DFT results

amorphous HfO₂ with 6.7 OH groups/nm², N atom (bonded to 2 C, and to Hf of the surface) of intact adsorbed pyridine, coverage 0.84 × 10¹⁴ cm⁻² | PBEsol ΔSCF on r2SCAN+rVV10 geometries (remark: not checked against measurements; one small patch, and a learned potential made the glass) | core-level N 1s binding-energy shift (relative to N bonded to 2 C in gaseous pyridine) -0.41 eV